DFT results

## TaMn4Al3 [P4/mmm, No. 123]
MACE-MPA-0 (machine-learned potential) results
elastic tensor component C44: 106.0 GPa
Poisson's ratio ν_H in the Hill approximation: 0.274
isotropic aggregate V_P: 5.615 km/s
polycrystalline transverse sound velocity: 3.135 km/s
θ_D from the mean sound velocity: 437.1 K

## AgAlSe2 [P-4m2]
r²SCAN results
elastic tensor component C44: 20.05 GPa
Poisson's ratio ν_H in the Hill approximation: 0.364
isotropic aggregate V_P: 4.133 km/s
polycrystalline transverse sound velocity: 1.912 km/s
θ_D from the mean sound velocity: 220.7 K

## Pd3Ga [P63/mmc, No. 194]
PET-MAD-S 1.6 (machine-learned potential) results
elastic tensor component C44: 4.03 GPa
Poisson's ratio ν_H in the Hill approximation: 0.447

## FePt4Pd4 [I4/mmm]
PET-OMat-S (machine-learned potential) results
elastic tensor component C44: 81.93 GPa
Poisson's ratio ν_H in the Hill approximation: 0.325
isotropic aggregate V_P: 3.919 km/s
polycrystalline transverse sound velocity: 1.994 km/s
θ_D from the mean sound velocity: 269.0 K

## Hf4TiMoSi4 [P4/m, No. 83]
PET-OMat-S (machine-learned potential) results
elastic tensor component C44: 128.5 GPa
frequency of the highest optical mode at Γ in the computed cell: 447.0 cm-1
mixing enthalpy with respect to P4/m Hf5MoSi4 and P4/m Ti5MoSi4: -17.69 meV/atom
Poisson's ratio ν_H in the Hill approximation: 0.225
isotropic aggregate V_P: 5.633 km/s
polycrystalline transverse sound velocity: 3.354 km/s

## GdPt2Ge2 [P4/nmm, No. 129]
PET-OMat-S (machine-learned potential) results
elastic tensor component C44: 44.94 GPa
Poisson's ratio ν_H in the Hill approximation: 0.413
isotropic aggregate V_P: 3.570 km/s
polycrystalline transverse sound velocity: 1.375 km/s
θ_D from the mean sound velocity: 174.0 K

## Ti6N [P-31m, No. 162]
PET-OMat-S (machine-learned potential) results
elastic tensor component C44: 69.25 GPa
frequency of the highest optical mode at Γ in the computed cell: 543.5 cm-1
Poisson's ratio ν_H in the Hill approximation: 0.274
isotropic aggregate V_P: 6.783 km/s
polycrystalline transverse sound velocity: 3.787 km/s
θ_D from the mean sound velocity: 503.6 K

## NaFeH3 [P63/mmc, No. 194]
PET-OMat-S (machine-learned potential) results
elastic tensor component C44: 4.54 GPa
Poisson's ratio ν_H in the Hill approximation: 0.284

## Ti3In2 [R-3m, No. 166]
PET-OMat-S (machine-learned potential) results
elastic tensor component C44: 49.50 GPa
Poisson's ratio ν_H in the Hill approximation: 0.338
isotropic aggregate V_P: 4.669 km/s
polycrystalline transverse sound velocity: 2.311 km/s
θ_D from the mean sound velocity: 288.8 K

## VCr2Co5 [I4/mmm]
SevenNet-0 (machine-learned potential) results
elastic tensor component C44: 88.54 GPa
frequency of the highest optical mode at Γ in the computed cell: 276.2 cm-1
Poisson's ratio ν_H in the Hill approximation: 0.367
isotropic aggregate V_P: 5.381 km/s
polycrystalline transverse sound velocity: 2.467 km/s
θ_D from the mean sound velocity: 371.1 K

## MgZn3Se3Te [R3m, No. 160]
PET-MAD-S 1.6 (machine-learned potential) results
elastic tensor component C44: 20.28 GPa
Poisson's ratio ν_H in the Hill approximation: 0.300
isotropic aggregate V_P: 4.188 km/s
polycrystalline transverse sound velocity: 2.237 km/s
θ_D from the mean sound velocity: 254.1 K

## CoCu2Al [R3m, No. 160]
EAM (force field) results
elastic tensor component C44: 24.16 GPa
Poisson's ratio ν_H in the Hill approximation: 0.352
isotropic aggregate V_P: 4.271 km/s
polycrystalline transverse sound velocity: 2.043 km/s
θ_D from the mean sound velocity: 292.5 K